1. ordered HfGe0.5Si0.5 (Amm2): r2SCAN avg. Bader charge (Hf) 1.36 e, avg. Bader charge (Ge) -1.43 e, avg. Bader charge (Si) -1.28 e
2. LaEuBr4 (C2/c): r2SCAN+rVV10 Eu quadrupolar coupling constant CQ (absolute value) 89.4 MHz, highest Eu NQR frequency 24.2 MHz
3. NaSn2IBr4 (C2/m): r2SCAN+SOC valence-band spin splitting 0.00 meV, spin-splitting parameter α of the valence band 0.00 eV Å, spin splitting of the conduction band 0.00 meV, conduction-band spin-splitting coefficient α 0.00 eV Å
4. DyWO4Cl (C2/m): r2SCAN energy spacing of the two uppermost valence bands 0.24 eV